| formula | space group | system | theory | remark | result |
|---|---|---|---|---|---|
| SiO2 (silica) | P3121 | brittle cleavage parallel to the (01-12) crystallographic plane, α-quartz structure, cleaved between atomic planes 0.23 Å apart, O-terminated on one side and Si-terminated on the other | r2SCAN | the indices depend on the axes' setting, which may be turned 180° about c from the usual one | decohesion energy without relaxation at a separation of 0.15 Å beyond the equilibrium interplanar spacing 0.238 J/m2; decohesion energy without relaxation at a separation of 0.3 Å beyond the equilibrium interplanar spacing 0.805 J/m2; decohesion energy without relaxation at a separation of 0.45 Å beyond the equilibrium interplanar spacing 1.537 J/m2; decohesion energy without relaxation at a separation of 0.6 Å beyond the equilibrium interplanar spacing 2.332 J/m2; decohesion energy without relaxation at a separation of 0.8 Å beyond the equilibrium interplanar spacing 3.380 J/m2; decohesion energy without relaxation at a separation of 1.05 Å beyond the equilibrium interplanar spacing 4.559 J/m2 |
| Ge (germanium) | Fd-3m | (111) cleavage with P replacing Ge atoms at the fracture plane, 1.79 P atoms/nm² (1 per 4 primitive surface cells), charge-neutral supercell, cleaved between atomic layers 2.46 Å apart | r2SCAN | - | decohesion energy without relaxation at a separation of 0.25 Å beyond the equilibrium interplanar spacing 0.176 J/m2; decohesion energy without relaxation at a separation of 0.45 Å beyond the equilibrium interplanar spacing 0.445 J/m2; decohesion energy without relaxation at a separation of 0.53 Å beyond the equilibrium interplanar spacing 0.560 J/m2; decohesion energy without relaxation at a separation of 0.65 Å beyond the equilibrium interplanar spacing 0.734 J/m2; decohesion energy without relaxation at a separation of 0.9 Å beyond the equilibrium interplanar spacing 1.075 J/m2; decohesion energy without relaxation at a separation of 1.4 Å beyond the equilibrium interplanar spacing 1.614 J/m2 |
| Cu (copper) | Fm-3m | (111) cleavage with Ru replacing Cu atoms at the fracture plane, 6.03 Ru atoms/nm² (1 per 3 primitive surface cells), charge-neutral supercell, cleaved between atomic layers 2.06 Å apart | r2SCAN | - | ideal work of separation (rigid, fully separated) 3.298 J/m2 |
| Mo (molybdenum) | Im-3m | (100) cleavage with B occupying interstitial sites on the fracture plane, 2.52 B atoms/nm² (1 per 4 primitive surface cells), charge-neutral supercell, cleaved between atomic layers 1.58 Å apart | r2SCAN | r2SCAN probably overstates the clean faces' magnetism | decohesion energy without relaxation at a separation of 2.2 Å beyond the equilibrium interplanar spacing 5.889 J/m2; ideal work of separation (rigid, fully separated) 6.888 J/m2 |
| Al (aluminum) | Fm-3m | (111) cleavage with B occupying interstitial sites on the fracture plane, 3.63 B atoms/nm² (1 per 4 primitive surface cells), charge-neutral supercell, cleaved between atomic layers 2.30 Å apart | r2SCAN | - | decohesion energy without relaxation at a separation of 0.25 Å beyond the equilibrium interplanar spacing 0.137 J/m2; decohesion energy without relaxation at a separation of 0.45 Å beyond the equilibrium interplanar spacing 0.394 J/m2; decohesion energy without relaxation at a separation of 0.61 Å beyond the equilibrium interplanar spacing 0.632 J/m2; decohesion energy without relaxation at a separation of 0.65 Å beyond the equilibrium interplanar spacing 0.692 J/m2; decohesion energy without relaxation at a separation of 0.9 Å beyond the equilibrium interplanar spacing 1.057 J/m2; decohesion energy without relaxation at a separation of 1.4 Å beyond the equilibrium interplanar spacing 1.628 J/m2 |
| GaN (gallium nitride) | P63mc | (10-10) cleavage with O occupying interstitial sites on the fracture plane, WZ phase, O coverage of the plane 1.51 nm⁻² = 1 per 4 primitive surface cells, cell charge q = 0, interlayer distance at the cut 1.84 Å, both surfaces Ga–N terminated | r2SCAN | - | decohesion energy without relaxation at a separation of 0.25 Å beyond the equilibrium interplanar spacing 0.468 J/m2; decohesion energy without relaxation at a separation of 0.45 Å beyond the equilibrium interplanar spacing 1.132 J/m2; decohesion energy without relaxation at a separation of 0.65 Å beyond the equilibrium interplanar spacing 1.812 J/m2; decohesion energy without relaxation at a separation of 0.9 Å beyond the equilibrium interplanar spacing 2.546 J/m2; decohesion energy without relaxation at a separation of 1.4 Å beyond the equilibrium interplanar spacing 3.510 J/m2; decohesion energy without relaxation at a separation of 2.2 Å beyond the equilibrium interplanar spacing 4.132 J/m2 |
| ZrSi2 (zirconium disilicide) | Cmcm | brittle cleavage parallel to the (001) crystallographic plane, C49 (axes c < a < b), 1.83 Å gap between the separated planes, Zr plus Si outermost on each side | r2SCAN | - | decohesion energy without relaxation at a separation of 1.05 Å beyond the equilibrium interplanar spacing 2.355 J/m2; decohesion energy without relaxation at a separation of 1.4 Å beyond the equilibrium interplanar spacing 2.771 J/m2; decohesion energy without relaxation at a separation of 1.9 Å beyond the equilibrium interplanar spacing 3.065 J/m2; decohesion energy without relaxation at a separation of 2.6 Å beyond the equilibrium interplanar spacing 3.255 J/m2; decohesion energy without relaxation at a separation of 3.6 Å beyond the equilibrium interplanar spacing 3.385 J/m2; ideal work of separation (rigid, fully separated) 3.452 J/m2 |
| Mg (magnesium) | P63/mmc | brittle cleavage parallel to the (11-20) crystallographic plane, cleaved between atomic layers spaced 1.59 Å apart | r2SCAN | - | decohesion energy without relaxation at a separation of 0.15 Å beyond the equilibrium interplanar spacing 0.027 J/m2; decohesion energy without relaxation at a separation of 0.3 Å beyond the equilibrium interplanar spacing 0.098 J/m2; decohesion energy without relaxation at a separation of 0.45 Å beyond the equilibrium interplanar spacing 0.198 J/m2; decohesion energy without relaxation at a separation of 0.6 Å beyond the equilibrium interplanar spacing 0.316 J/m2; decohesion energy without relaxation at a separation of 0.8 Å beyond the equilibrium interplanar spacing 0.485 J/m2; decohesion energy without relaxation at a separation of 1.05 Å beyond the equilibrium interplanar spacing 0.692 J/m2 |
| MoSi2 (molybdenum disilicide) | I4/mmm | (001) cleavage with Pd replacing Mo atoms at the fracture plane, C11b structure, Pd sheet of 2.44 nm⁻² or 1 per 4 primitive surface cells, uncharged cell, fracture plane between atomic layers spaced 1.33 Å, Si outermost on each face | r2SCAN | - | decohesion energy without relaxation at a separation of 0.25 Å beyond the equilibrium interplanar spacing 0.371 J/m2; decohesion energy without relaxation at a separation of 0.45 Å beyond the equilibrium interplanar spacing 0.950 J/m2; decohesion energy without relaxation at a separation of 0.53 Å beyond the equilibrium interplanar spacing 1.202 J/m2; decohesion energy without relaxation at a separation of 0.65 Å beyond the equilibrium interplanar spacing 1.579 J/m2; decohesion energy without relaxation at a separation of 0.9 Å beyond the equilibrium interplanar spacing 2.301 J/m2; decohesion energy without relaxation at a separation of 1.4 Å beyond the equilibrium interplanar spacing 3.307 J/m2 |
| BN (boron nitride) | P63mc | brittle cleavage parallel to the (10-10) crystallographic plane, wurtzite-type, cleavage plane between layers spaced 1.47 Å apart, exposing boron and nitrogen on each face | r2SCAN | - | decohesion energy without relaxation at a separation of 0.15 Å beyond the equilibrium interplanar spacing 0.482 J/m2; decohesion energy without relaxation at a separation of 0.3 Å beyond the equilibrium interplanar spacing 1.527 J/m2; decohesion energy without relaxation at a separation of 0.41 Å beyond the equilibrium interplanar spacing 2.420 J/m2; decohesion energy without relaxation at a separation of 0.45 Å beyond the equilibrium interplanar spacing 2.749 J/m2; decohesion energy without relaxation at a separation of 0.6 Å beyond the equilibrium interplanar spacing 3.941 J/m2; decohesion energy without relaxation at a separation of 0.8 Å beyond the equilibrium interplanar spacing 5.304 J/m2 |
| Ir | Fm-3m | cleavage through a sheet of Fe on Ir sites in the (111) plane, 3.91 Fe per nm² or 1 per 4 primitive cells of the plane, neutral cell, cut between atomic planes 2.22 Å apart | r2SCAN | - | decohesion energy without relaxation at a separation of 0.25 Å beyond the equilibrium interplanar spacing 0.541 J/m2; decohesion energy without relaxation at a separation of 0.45 Å beyond the equilibrium interplanar spacing 1.338 J/m2; decohesion energy without relaxation at a separation of 0.65 Å beyond the equilibrium interplanar spacing 2.152 J/m2; decohesion energy without relaxation at a separation of 0.9 Å beyond the equilibrium interplanar spacing 3.028 J/m2; decohesion energy without relaxation at a separation of 1.4 Å beyond the equilibrium interplanar spacing 4.177 J/m2; decohesion energy without relaxation at a separation of 2.2 Å beyond the equilibrium interplanar spacing 4.916 J/m2 |
| Rh (rhodium) | Fm-3m | (111) cleavage with V replacing Rh atoms at the fracture plane, 4.0 V atoms/nm² (1 per 4 primitive surface cells), charge-neutral supercell, cleaved between atomic layers 2.19 Å apart | r2SCAN | r2SCAN probably overstates the clean faces' magnetism | ideal work of separation (rigid, fully separated) 4.917 J/m2 |
| CoSi2 (cobalt disilicide) | Fm-3m | (111) cleavage with H occupying interstitial sites on the fracture plane, fluorite-type structure, 2.05 H per nm² (1 per 4 primitive surface cells), charge-neutral cell, cleaved between atomic planes 1.53 Å apart, Si-terminated on both sides | r2SCAN | the guest affects this cut only indirectly | ideal work of separation (rigid, fully separated) 3.440 J/m2 |